DFT results

Formula; Case; Theory; Remark; Result
amorphous In-Zn oxide (In:Zn = 1:2); "O atom (bonded to 3 In and 1 Zn; to 2 In and 2 Zn without the defect; 3.67 Å from the defect) at interstitial H (charge -1; as a hydroxyl; nearest metals Zn at 2.4 Å, Zn at 2.5 Å, Zn at 2.5 Å, Zn at 2.5 Å and In at 3.1 Å)"; HSE06 on r2SCAN geometries; "such values missed their lab check; a learned potential made the glass; it may ionize in a larger cell; metals trap two of the electrons, and in HSE06 such forms are almost never as stable as charge +1; includes a lasting rearrangement of the glass"; ¹⁷O quadrupole coupling C_Q (eQV_zz/h) -1.79 MHz
amorphous In-Ga-Zn oxide (In:Ga:Zn = 1:1:2); O atom (bonded to 1 In and 2 Ga at 1.84 to 2.11 Å), defect-free, quenched sample 7; r2SCAN with semicore states; "such values missed their lab check; a learned potential made the glass"; ¹⁷O quadrupole coupling C_Q (eQV_zz/h) 5.92 MHz
non-crystalline In–Ga–Zn oxide with [In]:[Ga]:[Zn] = 1:2:1; O atom (bonded to 2 Ga and 1 Zn at 1.84 to 2.14 Å), quenched sample no. 6, free of defects; LAK on r2SCAN geometries; "such values missed their lab check; a learned potential made the glass; the sign means little, as η is near 1"; ¹⁷O quadrupole coupling C_Q (eQV_zz/h) -4.42 MHz
non-crystalline In–Ga–Zn oxide with [In]:[Ga]:[Zn] = 5:1:3; "O atom (bonded to 2 In and 2 Zn; 3.34 Å from the defect) at an O vacancy holding two H (charge 0; as two H on metals; the missing O was bonded to 2 In and 2 Zn; nearest metals In at 2.1 Å, Zn at 2.3 Å, In at 2.4 Å, Zn at 2.6 Å and Zn at 3.7 Å)"; DFT-r2SCAN; "such values missed their lab check; a learned potential made the glass"; "¹⁷O quadrupole coupling C_Q (eQV_zz/h) 2.62 MHz; electric field gradient asymmetry parameter 0.35"
non-crystalline In–Ga–Zn oxide with [In]:[Ga]:[Zn] = 1:4:1; "O atom (bonded to 1 In, 1 Ga and 1 Zn; to 1 In, 1 Ga and 2 Zn without the defect; 3.99 Å from the defect) at an O vacancy (charge +2; the missing O was bonded to 2 Ga and 1 Zn; nearest metals Zn at 2.0 Å, Ga at 2.3 Å, Ga at 2.6 Å, In at 3.0 Å and Ga at 3.7 Å)"; DFT-r2SCAN; "such values missed their lab check; a learned potential made the glass; includes a lasting rearrangement of the glass"; "¹⁷O quadrupole coupling C_Q (eQV_zz/h) 5.17 MHz; electric field gradient asymmetry parameter 0.56"
amorphous In-Zn oxide (In:Zn = 5:1); "O atom (bonded to 2 In and 1 Zn; to 3 In and 1 Zn without the defect; 3.96 Å from the defect) at an O vacancy (charge +2; the missing O was bonded to 2 In and 1 Zn; nearest metals Zn at 2.3 Å, In at 2.5 Å, In at 2.9 Å, Zn at 3.2 Å and In at 3.2 Å)"; LAK on r2SCAN geometries; "such values missed their lab check; a learned potential made the glass"; ¹⁷O quadrupole coupling C_Q (eQV_zz/h) -3.46 MHz
amorphous GaZnO_x (Ga/Zn = 5/1); O atom (bonded to 2 Ga and 1 Zn at 1.82 to 1.95 Å) (the lower in coupling of 2 such), quenched sample no. 8, free of defects; LAK on r2SCAN geometries; "such values missed their lab check; a learned potential made the glass"; ¹⁷O quadrupole coupling C_Q (eQV_zz/h) 4.88 MHz
amorphous In-Ga-Zn oxide (In:Ga:Zn = 3:2:1); "O atom (bonded to 1 In and 2 Ga; 2.89 Å from the defect) at an O vacancy (charge +2; the missing O was bonded to 4 In; nearest metals In at 2.3 Å, In at 2.4 Å, In at 2.6 Å, In at 2.7 Å and Ga at 3.3 Å)"; HSE06 on r2SCAN geometries; "such values missed their lab check; a learned potential made the glass; the structure isn't a minimum in HSE06"; ¹⁷O quadrupole coupling C_Q (eQV_zz/h) 5.91 MHz
amorphous InZnO_x (In/Zn = 1/3); "O atom (neighbours Zn at 1.91 Å (which has 4 O), Zn at 1.98 Å (4 O), Zn at 2.01 Å (4 O), Zn at 2.20 Å (4 O); 2.67 Å from the defect) at interstitial H (charge -1; as H on metal; nearest metals Zn at 1.6 Å, Zn at 2.4 Å, Zn at 2.4 Å, Zn at 2.7 Å and Zn at 3.2 Å)"; HSE06 on r2SCAN geometries; "such values missed their lab check; a learned potential made the glass; usually not the lowest form at this charge; includes a lasting rearrangement of the glass"; "¹⁷O quadrupole coupling C_Q (eQV_zz/h) -2.06 MHz; electric field gradient asymmetry parameter 0.25"
amorphous InGaO_x (In/Ga = 1/5); O atom (bonded to 3 Ga at 1.84 to 2.03 Å) (the higher in coupling of 2 such), quenched sample no. 3, free of defects; LAK on r2SCAN geometries; "such values missed their lab check; a learned potential made the glass"; ¹⁷O quadrupole coupling C_Q (eQV_zz/h) 5.04 MHz
amorphous InGaO_x (In/Ga = 2/1); "O atom (bonded to 2 In and 1 Ga; 3.54 Å from the defect) at an O vacancy (charge 0; the missing O was bonded to 3 In and 1 Ga; nearest metals In at 2.0 Å, In at 2.1 Å, In at 2.1 Å, Ga at 2.3 Å and Ga at 4.0 Å)"; HSE06 on r2SCAN geometries; "such values missed their lab check; a learned potential made the glass; it may ionize in a larger cell"; ¹⁷O quadrupole coupling C_Q (eQV_zz/h) 5.22 MHz
amorphous InGaO_x (In/Ga = 1/2); O atom (bonded to 3 Ga at 1.83 to 2.04 Å), quenched sample no. 8, free of defects; r2SCAN with semicore states; "such values missed their lab check; a learned potential made the glass"; ¹⁷O quadrupole coupling C_Q (eQV_zz/h) 4.82 MHz
amorphous GaZnO_x (Ga/Zn = 1/5); "O atom (bonded to 4 Zn; 3.25 Å from the defect) at an O vacancy holding one H (charge -1; as H on metal; the missing O was bonded to 4 Zn; nearest metals Zn at 1.9 Å, Zn at 2.0 Å, Zn at 2.1 Å, Zn at 2.2 Å and Zn at 3.4 Å)"; HSE06 on r2SCAN geometries; "such values missed their lab check; a learned potential made the glass; it may ionize in a larger cell; metals trap two of the electrons, and in HSE06 such forms are almost never as stable as charge +1"; ¹⁷O quadrupole coupling C_Q (eQV_zz/h) -1.17 MHz
non-crystalline In–Ga–Zn oxide with [In]:[Ga]:[Zn] = 10:1:1; "O atom (bonded to 3 In; to 3 In and 1 Zn without the defect; 2.74 Å from the defect) at an O vacancy holding one H (charge -1; as H on metal; the missing O was bonded to 3 In; nearest metals In at 1.8 Å, In at 2.2 Å, In at 2.2 Å, In at 2.9 Å and In at 3.6 Å)"; DFT-r2SCAN; "such values missed their lab check; a learned potential made the glass; it may ionize in a larger cell; metals trap two of the electrons, and in HSE06 such forms are almost never as stable as charge +1"; "¹⁷O quadrupole coupling C_Q (eQV_zz/h) 3.10 MHz; electric field gradient asymmetry parameter 0.14"
Ga₂O₃ in the amorphous state; O atom (bonded to 3 Ga at 1.80 to 1.92 Å), quenched sample no. 5, free of defects; r2SCAN with semicore states; "such values missed their lab check; a learned potential made the glass"; ¹⁷O quadrupole coupling C_Q (eQV_zz/h) 4.91 MHz
amorphous InGaO_x (In/Ga = 3/1); O atom (bonded to 1 In and 2 Ga at 1.80 to 2.09 Å), quenched sample no. 7, free of defects; r2SCAN with semicore states; "such values missed their lab check; a learned potential made the glass"; ¹⁷O quadrupole coupling C_Q (eQV_zz/h) 3.89 MHz